Calculated properties

Compound & Space group & System & Theory & Remark & K$_{0}$ [GPa] \\
\hline
ordered WSe$_{0.75}$S$_{0.25}$Te & Pm & - & rVV10 & - & 46 \\
Ag$_{2}$Cu$_{2}$In & Cm & - & PET-OMAD-S (machine-learned potential) & doubtful: it relaxed to a cell whose proportions differ from the given one's by over 8% & 112 \\
MoNbPdZr & F-43m & - & HSE06 & - & 189 \\
KRhTe$_{2}$ & R-3m & - & PBEsol & - & 45 \\
Ca$_{6}$S$_{8}$Ti & Fm-3m & - & PBEsol & - & 56 \\
Cu$_{2}$LiSi & Fm-3m & at p = 5 GPa & PET-OMAD-S (machine-learned potential) & - & 130 \\
monoclinic RbTaSCl4 & C2 & - & rVV10 & - & 16 \\
ordered Sr$_{0.5}$Ca$_{0.5}$CuAs & P-3m1 & - & PET-OMat-S (machine-learned potential) & - & 61 \\
LaAu2InO4 & P-3m1 & - & SevenNet-0 (machine-learned potential) & - & 89 \\
GeN$_{2}$Ti$_{3}$ & P6$_{3}$/mmc & - & PBEsol & - & 211 \\
AgPtZr$_{6}$ & Pm-3 & - & EAM (force field) & - & 103 \\
Al$_{9}$NbTi$_{2}$ & P-3m1 & - & PBEsol & - & 118 \\